## Hg<sub>2</sub>Ir<sub>2</sub>La<sub>5</sub> [#64]
r2SCAN results
E<sub>form</sub>: -0.67 eV per atom